Simulation summary

- terbium niobate (No. 15): r²SCAN Bader partial charge averaged over Tb sites 2.27 e, Bader partial charge averaged over Nb sites 2.80 e, Bader partial charge averaged over O sites -1.27 e